First-principles data

[r²SCAN] amorphous gallium-zinc oxide (1:2 Ga:Zn), O atom (bonded to 2 Ga and 1 Zn; 3.31 Å from the defect) at interstitial H (charge +1; as a hydroxyl; nearest metals Ga at 2.5 Å, Zn at 2.6 Å, Zn at 2.7 Å, Ga at 2.8 Å and Zn at 3.0 Å) (remark: not checked against measurements; a learned potential made the glass; includes a lasting rearrangement of the glass; without the cell's charged background, about 0.2 eV higher per unit of positive charge; with the core hole its sign may differ): initial-state O 1s binding-energy shift (relative to its element's mean in the defect-free film) = 0.12 eV, initial-state O 1s binding-energy shift (relative to the same atom without the defect) = -0.02 eV
[r²SCAN] amorphous gallium-zinc oxide (1:5 Ga:Zn), O atom (bonded to 4 Zn; 2.86 Å from the defect) at interstitial H (charge -1; as H on metal; nearest metals Zn at 1.6 Å, Zn at 1.7 Å, Zn at 2.8 Å, Zn at 3.1 Å and Zn at 3.2 Å) (remark: such values missed their lab check; a learned potential made the glass; usually not the lowest form at this charge; includes a lasting rearrangement of the glass): quadrupole coupling C_Q of ¹⁷O = -1.59 MHz, field-gradient asymmetry η = 0.84
[r²SCAN+rVV10] ZnO(10-10) (wurtzite), hydroxylated, with 3.0 terminal OH/nm², 3.0 bridging OH/nm² and 3.0 H₂O/nm², surface Zn atom (bonded to 4 O, and to O of the adsorbate; 1.3 Å below the adsorbate-free surface's top heavy atom) beside reacted hexafluoroacetylacetone (enol) (split into C5HF6O2 (on Zn) and H (on O)), adsorbed at a surface density of 0.75 × 10¹⁴ per cm² (remark: other products may be lower): shortest bond length Zn-O = 2.04 Å, longest bond length Zn-O = 2.12 Å, bond length Zn-O (to the adsorbate) = 2.19 Å
[G₀W₀@r²SCAN + r²SCAN relaxation energies] Zn2SnO4 (P4122), Ni on Sn's site (remark: less sure for a partly filled d or f shell; the host's gap may be too narrow; not converged with the cell's size; not checked against measurements): transition level above valence band (0/-1) = 2.46 eV
[HSE06] single nitrogen atom adsorbed on a suspended GaSe monolayer (remark: the same atoms are lower as another defect; such sites, shapes and spins missed their lab check): Bader charge of the N atom (charge 0) = -1.01 e, net spin moment (charge -1) = 0.0 μB, distance from the N atom to its nearest neighbour, Se (charge -1) = 1.75 Å, height of the N atom above the sheet's outer atomic plane (charge -1) = 0.55 Å, Bader charge of the N atom (charge -1) = -1.29 e
[HSE06] monoclinic ZrO2 (P21/c), Si on Zr's site next to interstitial O, charge -1, spin 1/2, about C1 symmetry, nucleus: O with 4 Zr at 2.15 to 2.26 Å and 1 O at 2.37 Å, 3.95 Å from the atom with the most spin (remark: this charge is never the stable one): net p spin on the atom (in its PAW sphere) = 0.012 electrons
[DD-r²SCAN] 4H-silicon carbide, Si-site Mg paired with Si-site Mg, one Si(h) and one Si(k) site, total magnetic moment 2 μB in charge state 0 and 3 μB in charge state -1, metastable configuration for charge 0 (remark: may be a broken-symmetry spin state; the spin is unsure): transition level above valence band (0/-1) = 0.71 eV, transition level below conduction band (0/-1) = 2.79 eV
[r²SCAN on HSE06 geometries] β-Si3N4 (P63/m), Rh on Si's site, charge -1, spin 1, about C1 symmetry: net spin on all the N atoms = 0.67 electrons, net spin on all the Rh atoms = 1.22 electrons, net spin on all the Si atoms = 0.11 electrons
[ωB97M-V/SMD//B3LYP-D4] the fifth transition state in the aqueous cleavage of the Hf-O bond of Hf(OH)3-OHf(OH)3 (a cluster model of HfO2) by H3PO4, 2 further explicit waters, etchant at 1 mol/L, a path on which the metal first binds the new group; at this point: Hf-O breaks: Hf-O Wiberg bond order (bond to the leaving group) = 0.06, intrinsic atomic orbital charge on the central Hf = 1.79 e, intrinsic atomic orbital charge on the leaving O = -0.80 e
[rev-vdW-DF2] α-cristobalite SiO2(101) with 4.9 single silanols per nm², band of the bend of OH bonded to Mg and Si (mixed with the Si-O stretch of OH bonded to Mg and Si; the lower in wavenumber of 2 such; one mode per cell) at the reacting site after the step Mg-O-H* + HfCl4 → Mg-O-HfCl3* + HCl (earlier: MgCp2 binds at O-H and loses Cp as CpH, then H2O replaces the grafted group's Cp with OH, releasing CpH), 1.6 nm² cell (remark: such values missed their lab check in r2SCAN+rVV10; the product may have lower forms): harmonic wavenumber = 942 cm-1
[HSE06 on r²SCAN geometries] amorphous In-Ga-Zn oxide (In:Ga:Zn = 2:3:1), O atom (bonded to 2 Ga; to 2 In and 2 Ga without the defect; 2.70 Å from the defect) at an O vacancy with one H 2.9 Å away (charge -1; as H on metal; the missing O was bonded to 2 In and 2 Ga; the metals nearest to the vacant site are Zn at 0.9 Å, In at 2.2 Å, In at 2.4 Å, Ga at 2.6 Å and Zn at 3.4 Å) (remark: such values missed their lab check; a learned potential made the glass; metals trap two of the electrons, and in HSE06 such forms are almost never as stable as charge +1): quadrupole coupling C_Q of ¹⁷O = -4.32 MHz
[r²SCAN] Si self-diffusion along the Σ5 (001) twist grain boundary in diamond-cubic Si, charge state q = 0 (remark: not checked against measurements): activation energy including any defect formation (along [310]) = 3.49 eV, activation energy including any defect formation (along [-130]) = 3.50 eV
[RPBE on rescaled r²SCAN geometries] tetragonal TiAlN₂ (#141), Arᵢ migration, in its equilibrium configuration Ar kicks out a host N atom and occupies its site (remark: not checked against measurements; the small cell strains the interstitial, raising its energy; the small cell strains the saddle, raising its energy; by separate channels that join only at a higher energy): migration barrier for diffusion within the (001) plane (without zero-point energy) = 2.23 eV, migration barrier for diffusion within the (001) plane (with zero-point energy from r2SCAN) = 2.23 eV
[rev-vdW-DF2] reaction Ir(C2H4)2(acac)* → Ir(CH3C(O)CC(CH3)O)(C2H4)2* + H* on Ir(211) precovered with 2.2 B per nm², 1.82 nm² cell, acac: acetylacetonate (remark: this method missed its lab check on clean surfaces' barriers; it may split as it lands): activation barrier from the adsorbed reactant = 0.53 eV
[r²SCAN] amorphous In-Ga oxide (In:Ga = 1:1), Ga atom (bonded to 5 O; 3.48 Å from the defect) at an O vacancy with one H 2.1 Å away (charge -1; as H on metal; the missing O was bonded to 1 In and 2 Ga; the metals nearest to the vacant site are Ga at 1.4 Å, In at 1.7 Å, Ga at 2.5 Å, Ga at 3.4 Å and Ga at 3.4 Å) (remark: such values missed their lab check; a learned potential made the glass; the structure isn't a minimum in HSE06; metals trap two of the electrons, and in HSE06 such forms are almost never as stable as charge +1): quadrupole coupling C_Q of ⁷¹Ga = 24.5 MHz, field-gradient asymmetry η = 0.72
[HSE06] β-Ga2O3 (C2/m), Sn on Ga's site next to a vacancy of Ga, charge 0, spin 1, on the Ga site with 4 O at a mean 1.84 Å and the Ga site with 4 O at a mean 1.84 Å, about C2h symmetry, nucleus: Ga with 4 O at 1.83 to 1.88 Å, 3.27 Å from the atom with the most spin, mean of 4 alike (remark: the isotropic part lacks core polarization): isotropic ⁶⁹Ga hyperfine coupling a = -1.45 MHz, axial ⁶⁹Ga hyperfine coupling b (A∥ = a + 2b) = 0.20 MHz
[LC-ωPBE-D3(BJ)/SMD//B3LYP-D4] wet-etch step in which HBr in water breaks the Zn-S bond of the ZnS cluster model Zn(OH)(H₂O)₂-SH, direct reaction with 1 M pre-associated etchant without forming an adduct, 3 extra explicit solvent waters (remark: this method missed its lab check; the change with temperature is unreliable; the metal has fewer neighbors than in many solids, so may react far more easily than its film; the metal may hold too few waters; ωB97M-V's barriers on metals are below measured ones): log10 of the Eyring rate per bond in s⁻¹ (80 °C, 1 mol/L of preassociated etchant) = 2.9
[r²SCAN] Cu at the Σ11 (113)[1-10] symmetric tilt grain boundary in fcc Al, 1.08 solute atoms per nm² (remark: this method missed its lab check): segregation energy from its most stable site in bulk Al (negative if bound) (most stable site) = -0.05 eV
[LAK ΔSCF on r²SCAN geometries] amorphous InGaZnO4 of low density (4.75 g/cm³), Ga atom (neighbours O at 1.83, 1.83 and 1.85 Å; H at 1.62 Å; nearest metal Ga at 2.97 Å; 1.62 Å from the defect) at an O vacancy holding two H (charge 0; as two H on metals; the missing O was bonded to 1 In and 3 Zn; nearest metals Zn at 1.8 Å, In at 1.9 Å, Zn at 2.0 Å, Zn at 3.2 Å and Zn at 3.2 Å) (remark: not checked against measurements; a learned potential made the glass; includes a lasting rearrangement of the glass): core-level Ga 2p binding-energy shift (relative to its element's mean in the defect-free film) = 0.06 eV
[r²SCAN] TiN(100) after 2.8 per nm² N-to-3 Cl replacements on the bare surface, recoil ejection of TiCl2 from the surface, whole-group outward normal kick of TiCl₂ (shared ligands counted), surface bonds 3 Ti-N + 5 Cl-Ti, Ti depth 2.69 Å below the highest atom, 0.71 nm² cell at 0 K: mean length of its Ti-N bonds to the surface (before the kick) = 1.99 Å, mean length of its Cl-Ti bonds to the surface (before the kick) = 2.60 Å, mean Ti-Cl bond length within the group (before the kick) = 2.64 Å, total Bader charge of the group (before the kick) = 0.18 e, Bader charge of the kicked Ti (before the kick) = 1.62 e, mean Bader charge of the N bonded to it (before the kick) = -1.70 e
[DD-RSH-CAM] cubic boron nitride (#216), B-site Gd: distance from the Gd atom to its nearest neighbour, N (charge +2) = 1.99 Å, displacement of the Gd atom from the lattice site (charge +2) = 0.23 Å, distance from the Gd atom to its nearest neighbour, N (charge +1) = 1.97 Å, displacement of the Gd atom from the lattice site (charge +1) = 0.18 Å, distance from the Gd atom to its nearest neighbour, N (charge 0) = 1.98 Å, displacement of the Gd atom from the lattice site (charge 0) = 0.03 Å
[HISS] ferroelectric orthorhombic hafnium oxide, Hf-site Zr, M_tot = 0 μ_B at q = 0, M_tot = 1 μ_B at q = -1 (remark: from an extrapolated curve; such values missed their lab check): relaxation energy (charge -1, from the geometry of charge 0) = 0.89 eV, Huang Rhys factor (charge -1, from the geometry of charge 0) = 16
[DD-r²SCAN] zinc-blende GaAs (F-43m), S on As's site next to a vacancy of As, net spin 1 μB at charge +1 and 0 μB at charge 0 (remark: one charge is never the lowest (negative U); one vibration describes it poorly; from an extrapolated curve; such barriers missed their lab check, and real ones can be far lower): classical capture barrier from the configuration-coordinate curves (hole capture at charge 0) = 0.01 eV, Marcus capture barrier (hole capture at charge 0) = 0.00 eV
[B3LYP-D4/C-PCM] INT1 of Cl₂ oxidation of the In-As bond in the InAs cluster model In(OH)₂(H₂O)-AsH₂ in water, 3 further explicit waters, etchant at 1 mol/L, multistep oxidation; at this point: with the bond whole and a new group other than water on the metal after the oxidant has split: In-As distance (bond to the leaving group) = 3.066 Å, In-Cl distance (new bond) = 2.497 Å, angle between the new bond and the bond to the leaving group = 89 degrees